First-principles data

an adlayer of NH2 on Al-terminated θ-CuAl2(001), 1.46 nm² cell; r2SCAN+rVV10//rev-vdW-DF2 (remark: not checked against measurements; the surface itself rearranges; at best metastable in rev-vdW-DF2; lies above a mixture of thinner and denser layers in rev-vdW-DF2; may be far too high, as forms that rebuild the surface were set aside); mean formation energy per adsorbate (12.3 per nm², against NH3(g) and H2(g)): -0.81 eV; mean formation energy per adsorbate (13.7 per nm², against NH3(g) and H2(g)): -0.70 eV
amorphous SiO2 with one added La atom, charge state +3, averaged over the lowest-energy site in each cell; r2SCAN (remark: this method missed its lab check; a learned potential made the glass); distance from La to its nearest atom: 2.40 Å
dissociative electron capture by gaseous TaOBr to give TaO + Br⁻; ωB97M-V//ωB97X-D3(BJ) (remark: not checked against measurements; a ground state's spin is unsure); thermochemical threshold energy at 0 K: 0.30 eV
amorphous In-Ga-Zn oxide (In:Ga:Zn = 1:1:2), O atom (of a hydroxyl; neighbours Zn at 2.03 Å (which has 4 O), Zn at 2.17 Å (3 O), In at 2.22 Å (6 O); H at 0.971 Å; 0.97 Å from the defect) at interstitial H (charge -1; as a hydroxyl; nearest metals Zn at 2.3 Å, Zn at 2.4 Å, In at 2.5 Å, Zn at 2.8 Å and Zn at 3.1 Å); HSE06 ΔSCF on r2SCAN geometries (remark: a learned potential made the glass; metals trap two of the electrons, and in HSE06 such forms are almost never as stable as charge +1; without the cell's charged background, about 0.2 eV higher per unit of positive charge); core-level O 1s binding-energy shift (relative to its element's mean in the defect-free film): 1.05 eV
a-Al2O3 (7.2 OH/nm²), O atom (bonded to C and Hf, and to Al of the surface; O-C 1.42 Å, O-Hf 2.23 Å, O-surface Al 1.78 Å) of intact adsorbed Hf(OMe)4, surface concentration Γ = 0.90 nm⁻²; r2SCAN ΔSCF on r2SCAN+rVV10 geometries (remark: not checked against measurements; one small patch, and a learned potential made the glass; the surface is metastable, as it has a lower form; partly dissociated, with a bond stretched by over 18%; a bond of the surface opens); core-level O 1s binding-energy shift (relative to O bonded to C and Hf in gaseous Hf(OMe)4): 0.21 eV; initial-state part of the O 1s shift (relative to O bonded to C and Hf in gaseous Hf(OMe)4): 0.85 eV; final-state (screening) part of the O 1s shift (relative to O bonded to C and Hf in gaseous Hf(OMe)4): -0.64 eV
inward diffusion of N at the Ir(111) surface, 1.7 N atoms/nm², from its most stable site on the surface to that up to 2.15 Å deep; rev-vdW-DF2 + harmonic transition-state theory; log10 of the rate constant in s⁻¹ (200 °C): -9.2; log10 of the rate constant in s⁻¹ (300 °C): -5.4; log10 of the rate constant in s⁻¹ (400 °C): -2.7
Si-terminated hexagonal MoSi2(10-11) with adsorbed CHCHCHC; rev-vdW-DF2; net Bader charge on the adsorbate: -2.86 e; work function change on adsorption (one adsorbate per 1.07 nm²): -0.61 eV; highest harmonic wavenumber of the adsorbate: 3059 cm-1
SiMe3F adsorbed on Ru(0001), with a full layer of H in fcc hollows, undissociated, 0.99 molecules/nm²; rev-vdW-DF2 (remark: not checked against measurements); adsorption energy (negative if bound): -0.32 eV
sinoite (Si2ON2), Se_{O} center; r2SCAN (remark: this charge state isn't settled); Bader charge of the Se atom (defect charge -2): -1.21 e
CH3C(O)OOH + GeH2F(GeH3) → CH3COOH + GeH2F(OGeH3) (in water), in pure water, 1 M undissociated molecules, continuum solvation only; DLPNO-CCSD(T)/CBS//B3LYP-D4 plus ωB97M-V/SMD solvation (remark: checked against only a few measurements); Gibbs energy of reaction at 25 °C: -375.4 kJ/mol
gas-phase dissociation SnEt2Cl2 → SnEt2Cl + Cl; ωB97M-V//ωB97X-D3(BJ) (remark: not checked against measurements); bond dissociation energy at 0 K: 4.08 eV
CHCCO adsorbed on the Cu(111) surface; rev-vdW-DF2; net Bader charge on the adsorbate: -0.63 e; work function change on adsorption (one adsorbate per 0.9 nm²): -0.24 eV; highest harmonic wavenumber of the adsorbate: 2984 cm-1